Simulation summary

Y3In5 (Cmcm) | r2SCAN meta-GGA | reflectivity at 450 nm 52 % | reflectivity at 550 nm 53 % | reflectivity at 633 nm 56 % | reflectivity at 650 nm 56 %
LaPtZnGa$_{2}$ (Imm2) | r2SCAN meta-GGA | reflectivity at 450 nm 47 % | reflectivity at 550 nm 56 % | reflectivity at 633 nm 64 % | reflectivity at 650 nm 65 %
CaNi2Ga2B (P4/mmm) | r2SCAN meta-GGA | reflectivity at 450 nm 41 % | reflectivity at 550 nm 48 % | reflectivity at 633 nm 45 % | reflectivity at 650 nm 44 %
ZrSb$_{2}$ (I4/mcm) | r2SCAN meta-GGA | reflectivity at 450 nm 52 % | reflectivity at 550 nm 57 % | reflectivity at 633 nm 51 % | reflectivity at 650 nm 52 %
Sc$_{5}$AsSe$_{4}$ (Immm) | r2SCAN meta-GGA | reflectivity at 450 nm 21 % | reflectivity at 550 nm 11 % | reflectivity at 633 nm 28 % | reflectivity at 650 nm 33 %
Eu$_{3}$Pd$_{2}$ (R$\bar{3}$) | r2SCAN meta-GGA | reflectivity at 450 nm 46 % | reflectivity at 550 nm 50 % | reflectivity at 633 nm 53 % | reflectivity at 650 nm 54 %
La$_{4}$Ni$_{2}$Al$_{5}$ (P2/m) | r2SCAN meta-GGA | reflectivity at 450 nm 52 % | reflectivity at 550 nm 56 % | reflectivity at 633 nm 58 % | reflectivity at 650 nm 58 %
Sc5Hf2Zr4 (C2/m) | r2SCAN meta-GGA | reflectivity at 450 nm 54 % | reflectivity at 550 nm 54 % | reflectivity at 633 nm 53 % | reflectivity at 650 nm 52 %